Relaxed structures from a DFT study of SiOC(CH3)(CHC(CH3)(O)) adsorbed on Co/Si-terminated CoSi2(110)

They can include metastable forms and reference structures, such as a clean host or a free molecule. Learned potentials proposed many of the starting structures, and made any amorphous part.

A slab (C5Co30H7O2Si61), relaxed in rev-vdW-DF2 with the first 54 atoms held:
105
Lattice="11.3475 0 0 -3.7825 10.6985 0 0 0 25" pbc="T T F"
Co 0 0 6
Si 6.935 0.446 6
Si 9.456 1.337 6
Co 5.043 1.783 6
Si 0.63 2.229 6
Si 3.152 3.12 6
Co -1.261 3.566 6
Si 5.674 4.012 6
Si 8.195 4.904 6
Co 3.783 5.349 6
Si -0.63 5.795 6
Si 1.891 6.687 6
Co -2.522 7.132 6
Si 4.413 7.578 6
Si 6.935 8.47 6
Co 2.522 8.915 6
Si -1.891 9.361 6
Si 0.63 10.253 6
Si 1.261 0.446 7.891
Co 8.195 0.892 7.891
Si 3.783 1.337 7.891
Si 6.304 2.229 7.891
Co 1.891 2.675 7.891
Si 8.826 3.12 7.891
Si 0 4.012 7.891
Co 6.935 4.458 7.891
Si 2.522 4.904 7.891
Si 5.043 5.795 7.891
Co 0.63 6.241 7.891
Si 7.565 6.687 7.891
Si -1.261 7.578 7.891
Co 5.674 8.024 7.891
Si 1.261 8.47 7.891
Si 3.782 9.361 7.891
Co -0.63 9.807 7.891
Si 6.304 10.253 7.891
Co 0 0 9.783
Si 6.935 0.446 9.783
Si 9.456 1.337 9.783
Co 5.043 1.783 9.783
Si 0.63 2.229 9.783
Si 3.152 3.12 9.783
Co -1.261 3.566 9.783
Si 5.674 4.012 9.783
Si 8.195 4.904 9.783
Co 3.783 5.349 9.783
Si -0.63 5.795 9.783
Si 1.891 6.687 9.783
Co -2.522 7.132 9.783
Si 4.413 7.578 9.783
Si 6.935 8.47 9.783
Co 2.522 8.915 9.783
Si -1.891 9.361 9.783
Si 0.63 10.253 9.783
Co 8.194 0.847 11.616
Si 6.35 2.247 11.624
Si 8.79 3.091 11.63
Co 6.936 4.484 11.595
Si 7.556 6.705 11.637
Co 5.668 8.027 11.631
Si 1.258 0.43 11.679
Si 3.859 1.381 11.743
Si 2.539 4.905 11.698
Si 5.038 5.813 11.652
Si -1.261 7.625 11.676
Si 1.263 8.455 11.689
Si 3.773 9.326 11.663
Co -0.581 9.864 11.691
Si 6.325 10.226 11.656
Co 1.888 2.678 11.791
Si -0.086 3.968 11.769
Co 0.565 6.19 11.802
Si 0.411 2.158 13.43
Si 2.029 6.71 13.443
Si 3.382 3.153 13.48
Si 8.089 4.974 13.547
Co 8.786 7.138 13.487
Si 6.89 8.441 13.546
Si -1.924 9.341 13.499
Si 0.771 10.35 13.502
Si 7.074 0.346 13.617
Si 9.383 1.111 13.592
Co 5.376 1.904 13.631
Si 5.78 4.175 13.591
Co 3.853 5.379 13.558
Si -0.78 5.653 13.586
Si 4.481 7.605 13.573
Co 2.551 8.902 13.555
Co 7.547 10.647 13.558
Co 9.752 3.354 13.744
Si 7.599 2.652 14.647
O -0.244 5.409 15.164
C -1.051 4.252 15.572
H 0.769 3.078 15.859
O 7.676 2.892 16.311
C -0.16 3.325 16.396
C 9.17 4.766 16.413
H -0.686 2.393 16.648
C 8.033 4.139 16.789
H -2.006 5.763 16.83
H 6.05 4.839 17.155
H 0.118 3.837 17.336
C 7.004 4.721 17.697
H 7.319 5.698 18.083
H 6.813 4.042 18.543

A slab (C5Co30H7O2Si61), relaxed in rev-vdW-DF2 with the first 54 atoms held:
105
Lattice="11.3475 0 0 -3.7825 10.6985 0 0 0 25" pbc="T T F"
Co 0 0 6
Si 6.935 0.446 6
Si 9.456 1.337 6
Co 5.043 1.783 6
Si 0.63 2.229 6
Si 3.152 3.12 6
Co -1.261 3.566 6
Si 5.674 4.012 6
Si 8.195 4.904 6
Co 3.783 5.349 6
Si -0.63 5.795 6
Si 1.891 6.687 6
Co -2.522 7.132 6
Si 4.413 7.578 6
Si 6.935 8.47 6
Co 2.522 8.915 6
Si -1.891 9.361 6
Si 0.63 10.253 6
Si 1.261 0.446 7.891
Co 8.195 0.892 7.891
Si 3.783 1.337 7.891
Si 6.304 2.229 7.891
Co 1.891 2.675 7.891
Si 8.826 3.12 7.891
Si 0 4.012 7.891
Co 6.935 4.458 7.891
Si 2.522 4.904 7.891
Si 5.043 5.795 7.891
Co 0.63 6.241 7.891
Si 7.565 6.687 7.891
Si -1.261 7.578 7.891
Co 5.674 8.024 7.891
Si 1.261 8.47 7.891
Si 3.782 9.361 7.891
Co -0.63 9.807 7.891
Si 6.304 10.253 7.891
Co 0 0 9.783
Si 6.935 0.446 9.783
Si 9.456 1.337 9.783
Co 5.043 1.783 9.783
Si 0.63 2.229 9.783
Si 3.152 3.12 9.783
Co -1.261 3.566 9.783
Si 5.674 4.012 9.783
Si 8.195 4.904 9.783
Co 3.783 5.349 9.783
Si -0.63 5.795 9.783
Si 1.891 6.687 9.783
Co -2.522 7.132 9.783
Si 4.413 7.578 9.783
Si 6.935 8.47 9.783
Co 2.522 8.915 9.783
Si -1.891 9.361 9.783
Si 0.63 10.253 9.783
Si 1.312 0.496 11.569
Si 3.746 1.381 11.637
Co 1.863 2.742 11.642
Co 6.863 4.403 11.614
Co 0.61 6.226 11.616
Co 5.75 8.047 11.612
Si 1.271 8.41 11.647
Si 8.779 3.136 11.682
Si -0.07 4.03 11.678
Si 2.524 4.963 11.668
Si 5.034 5.828 11.696
Si 7.568 6.622 11.691
Si -1.281 7.535 11.674
Si 3.85 9.303 11.651
Si 6.371 10.269 11.71
Co 8.168 0.865 11.805
Si 6.213 2.184 11.807
Co -0.58 9.8 11.78
Si 9.684 1.396 13.412
Si 6.807 0.205 13.491
Co 2.657 8.531 13.457
Si -1.911 9.16 13.497
Co 0.316 0.154 13.554
Si 3.019 3.35 13.606
Co 9.997 3.634 13.576
Si 5.554 4.053 13.559
Si 7.984 4.822 13.586
Co 3.707 5.589 13.579
Si -0.623 5.816 13.551
Co 8.793 7.025 13.561
Si 7.002 8.543 13.564
Co 4.697 1.732 13.657
Si 0.643 2.518 13.658
Si 1.631 6.529 13.7
Si 4.749 7.664 13.657
Si 0.822 9.94 13.741
Si 2.414 0.939 14.412
O 7.244 0.597 15.121
C 6.339 1.393 15.748
C 0.5 10.458 15.661
O 2.866 0.072 15.789
C 4.984 1.108 15.806
H 7.69 3.058 15.885
H 4.421 1.796 16.449
C 6.959 2.517 16.505
H 0.287 8.513 16.571
H 1.939 9.187 16.635
C 0.87 9.435 16.713
H 6.206 3.218 16.886
H 7.511 2.087 17.359
H 0.667 9.835 17.721

A slab (C5Co30H7O2Si61), relaxed in rev-vdW-DF2 with the first 54 atoms held:
105
Lattice="11.3475 0 0 -3.7825 10.6985 0 0 0 25" pbc="T T F"
Co 0 0 6
Si 6.935 0.446 6
Si 9.456 1.337 6
Co 5.043 1.783 6
Si 0.63 2.229 6
Si 3.152 3.12 6
Co -1.261 3.566 6
Si 5.674 4.012 6
Si 8.195 4.904 6
Co 3.783 5.349 6
Si -0.63 5.795 6
Si 1.891 6.687 6
Co -2.522 7.132 6
Si 4.413 7.578 6
Si 6.935 8.47 6
Co 2.522 8.915 6
Si -1.891 9.361 6
Si 0.63 10.253 6
Si 1.261 0.446 7.891
Co 8.195 0.892 7.891
Si 3.783 1.337 7.891
Si 6.304 2.229 7.891
Co 1.891 2.675 7.891
Si 8.826 3.12 7.891
Si 0 4.012 7.891
Co 6.935 4.458 7.891
Si 2.522 4.904 7.891
Si 5.043 5.795 7.891
Co 0.63 6.241 7.891
Si 7.565 6.687 7.891
Si -1.261 7.578 7.891
Co 5.674 8.024 7.891
Si 1.261 8.47 7.891
Si 3.782 9.361 7.891
Co -0.63 9.807 7.891
Si 6.304 10.253 7.891
Co 0 0 9.783
Si 6.935 0.446 9.783
Si 9.456 1.337 9.783
Co 5.043 1.783 9.783
Si 0.63 2.229 9.783
Si 3.152 3.12 9.783
Co -1.261 3.566 9.783
Si 5.674 4.012 9.783
Si 8.195 4.904 9.783
Co 3.783 5.349 9.783
Si -0.63 5.795 9.783
Si 1.891 6.687 9.783
Co -2.522 7.132 9.783
Si 4.413 7.578 9.783
Si 6.935 8.47 9.783
Co 2.522 8.915 9.783
Si -1.891 9.361 9.783
Si 0.63 10.253 9.783
Co 1.851 2.652 11.614
Co 6.951 4.479 11.582
Co 0.652 6.227 11.64
Co 5.7 8.001 11.632
Si 1.254 8.434 11.642
Si 3.843 9.346 11.612
Si 1.216 0.436 11.725
Si 3.779 1.385 11.733
Si 8.826 3.152 11.693
Si -0.015 4.022 11.677
Si 2.541 4.876 11.678
Si 5.046 5.771 11.686
Si 7.605 6.693 11.701
Si -1.244 7.57 11.672
Co -0.625 9.829 11.747
Si 6.267 10.247 11.653
Co 8.136 0.909 11.786
Si 6.256 2.283 11.75
Co 2.632 8.848 13.396
Si 0.815 10.256 13.415
Si 9.537 1.432 13.492
Co -1.256 3.632 13.543
Si 1.993 6.62 13.512
Co -2.49 7.163 13.549
Si 4.451 7.461 13.547
Si 6.83 0.452 13.592
Si 0.63 2.311 13.584
Si 2.944 3.099 13.555
Si 5.876 4.129 13.57
Si 8.184 4.923 13.553
Co 3.842 5.194 13.577
Si -0.587 5.865 13.553
Si 6.921 8.47 13.561
Si -1.947 9.405 13.565
Co 7.472 10.681 13.598
Co 4.943 2.044 13.698
O -1.277 10.318 15.038
C 0.2 10.421 15.237
O 6.852 0.744 15.287
Si 1.012 0.647 15.449
C 4.406 1.144 15.522
C 5.759 1.594 15.579
H 0.286 8.396 15.998
H 3.699 1.742 16.112
H 7.051 3.202 16.216
C 0.6 9.41 16.292
H 1.693 9.416 16.413
C 6.159 2.662 16.56
H 5.345 3.381 16.729
H 0.136 9.665 17.26
H 6.407 2.175 17.52

A slab (C5Co30H7O2Si61), relaxed in rev-vdW-DF2 with the first 54 atoms held:
105
Lattice="11.3475 0 0 -3.7825 10.6985 0 0 0 25" pbc="T T F"
Co 0 0 6
Si 6.935 0.446 6
Si 9.456 1.337 6
Co 5.043 1.783 6
Si 0.63 2.229 6
Si 3.152 3.12 6
Co -1.261 3.566 6
Si 5.674 4.012 6
Si 8.195 4.904 6
Co 3.783 5.349 6
Si -0.63 5.795 6
Si 1.891 6.687 6
Co -2.522 7.132 6
Si 4.413 7.578 6
Si 6.935 8.47 6
Co 2.522 8.915 6
Si -1.891 9.361 6
Si 0.63 10.253 6
Si 1.261 0.446 7.891
Co 8.195 0.892 7.891
Si 3.783 1.337 7.891
Si 6.304 2.229 7.891
Co 1.891 2.675 7.891
Si 8.826 3.12 7.891
Si 0 4.012 7.891
Co 6.935 4.458 7.891
Si 2.522 4.904 7.891
Si 5.043 5.795 7.891
Co 0.63 6.241 7.891
Si 7.565 6.687 7.891
Si -1.261 7.578 7.891
Co 5.674 8.024 7.891
Si 1.261 8.47 7.891
Si 3.782 9.361 7.891
Co -0.63 9.807 7.891
Si 6.304 10.253 7.891
Co 0 0 9.783
Si 6.935 0.446 9.783
Si 9.456 1.337 9.783
Co 5.043 1.783 9.783
Si 0.63 2.229 9.783
Si 3.152 3.12 9.783
Co -1.261 3.566 9.783
Si 5.674 4.012 9.783
Si 8.195 4.904 9.783
Co 3.783 5.349 9.783
Si -0.63 5.795 9.783
Si 1.891 6.687 9.783
Co -2.522 7.132 9.783
Si 4.413 7.578 9.783
Si 6.935 8.47 9.783
Co 2.522 8.915 9.783
Si -1.891 9.361 9.783
Si 0.63 10.253 9.783
Si 1.258 0.502 11.634
Si 3.712 1.324 11.572
Co 1.878 2.727 11.643
Co 6.889 4.393 11.609
Co 0.656 6.247 11.615
Si 6.229 2.194 11.721
Si 8.826 3.169 11.677
Si -0.021 4.056 11.657
Si 2.544 4.944 11.658
Si 5.058 5.801 11.671
Si 7.572 6.578 11.669
Si -1.241 7.511 11.664
Si 1.286 8.452 11.656
Si 3.823 9.387 11.661
Co -0.7 9.746 11.741
Co 8.235 0.923 11.763
Co 5.778 8.067 11.76
Si 6.389 10.304 11.793
Si 4.333 7.57 13.415
Si 6.77 0.479 13.488
Si 9.657 1.519 13.465
Si 5.598 3.951 13.545
Co 3.793 5.397 13.53
Si 1.909 6.716 13.55
Co 8.958 6.749 13.492
Si 7.21 8.393 13.474
Co 2.553 8.934 13.532
Si 0.695 10.15 13.452
Co 4.71 1.704 13.556
Si 0.638 2.533 13.639
Co -1.328 3.81 13.579
Co 0.294 0.213 13.66
Si 2.983 3.314 13.651
Si 7.898 4.727 13.671
Si -0.316 5.867 13.683
Si -1.831 9.015 13.752
Si 2.579 1.029 14.445
O 6.582 8.45 15.092
C -1.942 9.647 15.677
C 6.773 9.665 15.68
H 4.673 10.143 15.715
O 2.748 0.077 15.829
C -3.332 10.268 15.789
H 0.449 0.466 16.422
C 5.558 10.191 16.369
H -2.298 7.753 16.639
H -0.584 8.252 16.606
H 9.486 0.52 16.726
C -1.616 8.612 16.732
H 5.347 9.54 17.235
H -1.723 9.049 17.739

A slab (C5Co30H7O2Si61), relaxed in rev-vdW-DF2 with the first 54 atoms held:
105
Lattice="11.3475 0 0 -3.7825 10.6985 0 0 0 25" pbc="T T F"
Co 0 0 6
Si 6.935 0.446 6
Si 9.456 1.337 6
Co 5.043 1.783 6
Si 0.63 2.229 6
Si 3.152 3.12 6
Co -1.261 3.566 6
Si 5.674 4.012 6
Si 8.195 4.904 6
Co 3.783 5.349 6
Si -0.63 5.795 6
Si 1.891 6.687 6
Co -2.522 7.132 6
Si 4.413 7.578 6
Si 6.935 8.47 6
Co 2.522 8.915 6
Si -1.891 9.361 6
Si 0.63 10.253 6
Si 1.261 0.446 7.891
Co 8.195 0.892 7.891
Si 3.783 1.337 7.891
Si 6.304 2.229 7.891
Co 1.891 2.675 7.891
Si 8.826 3.12 7.891
Si 0 4.012 7.891
Co 6.935 4.458 7.891
Si 2.522 4.904 7.891
Si 5.043 5.795 7.891
Co 0.63 6.241 7.891
Si 7.565 6.687 7.891
Si -1.261 7.578 7.891
Co 5.674 8.024 7.891
Si 1.261 8.47 7.891
Si 3.782 9.361 7.891
Co -0.63 9.807 7.891
Si 6.304 10.253 7.891
Co 0 0 9.783
Si 6.935 0.446 9.783
Si 9.456 1.337 9.783
Co 5.043 1.783 9.783
Si 0.63 2.229 9.783
Si 3.152 3.12 9.783
Co -1.261 3.566 9.783
Si 5.674 4.012 9.783
Si 8.195 4.904 9.783
Co 3.783 5.349 9.783
Si -0.63 5.795 9.783
Si 1.891 6.687 9.783
Co -2.522 7.132 9.783
Si 4.413 7.578 9.783
Si 6.935 8.47 9.783
Co 2.522 8.915 9.783
Si -1.891 9.361 9.783
Si 0.63 10.253 9.783
Co 8.209 0.902 11.577
Co 1.913 2.665 11.643
Co 6.95 4.441 11.621
Si 2.508 4.882 11.646
Si 5.076 5.766 11.649
Co -0.659 9.797 11.621
Si 1.249 0.454 11.665
Si 3.805 1.319 11.681
Si 6.304 2.215 11.683
Si 8.847 3.117 11.686
Si 0.014 3.986 11.658
Si 7.549 6.666 11.677
Si -1.296 7.593 11.696
Si 3.756 9.402 11.737
Si 6.305 10.267 11.683
Co 0.649 6.28 11.76
Co 5.639 8.021 11.779
Si 1.28 8.53 11.771
Co 3.797 5.291 13.437
Si -0.741 5.69 13.404
Co 0.01 0.021 13.542
Si 9.451 1.312 13.534
Si 0.65 2.247 13.514
Si 3.229 3.054 13.53
Co -1.251 3.535 13.546
Si 5.681 3.942 13.543
Si 4.283 7.561 13.538
Si 7.061 8.512 13.467
Si 7.125 0.589 13.552
Co 5.097 1.662 13.578
Si 8.133 4.84 13.572
Si 1.954 6.729 13.597
Co 8.828 7.072 13.626
Si -1.857 9.47 13.601
Si 0.459 10.241 13.562
Co 2.474 9.198 13.711
O 4.557 7.911 15.2
Si -1.286 7.706 15.3
C 1.598 7.123 15.519
C 3.579 8.84 15.584
C 2.213 8.501 15.66
O 0.198 7.239 15.817
H 5.04 10.381 15.984
H 1.6 9.195 16.246
H 1.693 5.107 16.302
H 3.257 5.976 16.312
C 4.157 9.923 16.448
C 2.174 6.082 16.47
H 7.201 0.005 16.673
H 4.479 9.455 17.396
H 1.998 6.397 17.512
